According to r2SCAN meta-GGA, trigonal Be(BF<sub>4</sub>)F (P31c) has a volume per atom of 15.4 Å^3/atom.
According to r2SCAN meta-GGA, hexagonal Na<sub>3</sub>Sn<sub>2</sub>NbN<sub>4</sub> (P6<sub>3</sub>/mmc) has a crystal density of 5.06 g/cm3 and an energy of cohesion of 3.99 eV atom⁻¹.
According to r2SCAN meta-GGA, YZrF7 (Cmcm) has a formation energy from the elements of -4.18 eV atom⁻¹.
At the r²SCAN+rVV10 level, rhombohedral SbAs<sub>7</sub> (R3) shows a volume per atom of 24.7 Å^3/atom.